Computed values

Task: estimate the TASK result for CsNCO [R3m].
Answer: me* 0.63 m_e

Task: estimate the DFT (PBEsol) result for Na4ZnAs2 [R-3m].
Answer: me* 0.15 m_e

Q: What does PBEsol+D3 give for BeMgCd2Te2Se2 [Cmm2]?
A: The me* is 0.12 m_e.

Task: estimate the SCAN result for LiScC [F-43m].
Answer: me* 0.79 m_e

Task: estimate the HSE06 hybrid DFT result for Ga2B4As3Sb3 [P3m1].
Answer: me* 0.18 m_e

Q: What does r2SCAN meta-GGA give for YInSTe [R3m] (remark: doubtful)?
A: The me* is 0.71 m_e.

Q: What does mBJ give for CdZn3Se3Te [P3m1]?
A: The me* is 0.19 m_e.

Q: What does r2SCAN meta-GGA give for Li2NbBiO6 [R-3]?
A: The me* is 0.63 m_e.

Q: What does rVV10 give for ZrSnPtS6 [Cm]?
A: The me* is 0.97 m_e.

Task: estimate the SCAN+rVV10 result for Na2MgHfTe4 [P2/m] (remark: doubtful).
Answer: me* 0.38 m_e

Q: What does rev-vdW-DF2 give for HfZr2S5Se [P3m1]?
A: The me* is 0.58 m_e.

Q: What does PBEsol+D3(BJ) give for BeCd2S2Se [Imm2]?
A: The me* is 0.17 m_e.

Q: What does r2SCAN+D3(BJ) give for ZnTa2O6 [C2/m] (remark: doubtful)?
A: The me* is 0.94 m_e.

Task: estimate the r2SCAN meta-GGA result for CuIn3P2S2 [P-4m2] (remark: doubtful: the gap is so narrow that the bands may be inverted).
Answer: me* 0.07 m_e

Q: What does r2SCAN+rVV10 give for SrPbHf2O6 [Imm2]?
A: The me* is 0.48 m_e.

Q: What does r2SCAN+D3(BJ)-ATM give for Fr2Na3Br5 [C2/m]?
A: The me* is 0.34 m_e.

Q: What does AM05 give for Cs2MoOBr5 [I4mm]?
A: The me* is 1.42 m_e.

Task: estimate the DFT (PBEsol) result for ZnAlPO [Pca21].
Answer: me* 0.22 m_e

Task: estimate the TASK result for Be2Cd2S3Se [P3m1].
Answer: me* 0.27 m_e

Task: estimate the r2SCAN meta-GGA result for Rb2CdGeS4 [I-4].
Answer: me* 0.40 m_e

Task: estimate the r2SCAN meta-GGA result for Ba3Ta2O8 [R-3m].
Answer: me* 0.44 m_e

Task: estimate the DFT (PBEsol) result for Cs2MoOI5 [I4mm] (remark: not the ground state).
Answer: me* 0.83 m_e

Task: estimate the r2SCAN meta-GGA result for Mg2Pb4Se5Te [P3m1].
Answer: me* 0.48 m_e

Task: estimate the r2SCAN+rVV10 result for GaBNAs [P-6m2].
Answer: me* 0.10 m_e